Simulation summary

When Y2C in Cmcm is calculated with r2SCAN, the real part of the dielectric function at 633 nm is 3.9 and the imaginary part of the dielectric constant at a wavelength of 633 nm is 11.